chlorine-terminated silicon (100) in the 2×1 reconstruction (one Cl at each end of every dimer), recoil ejection of Cl from the surface, kick along the outward normal to the Cl atom, which has 1 Cl-Si bond to the surface and is outermost, 1.18 nm² cell at 0 K by r²SCAN+rVV10 on r²SCAN geometries (remark: the same calculation in r2SCAN missed its lab check on differences between elements' cohesive energies) => frozen-atom removal energy (to take neutral Cl far away with every atom frozen) 4.19 eV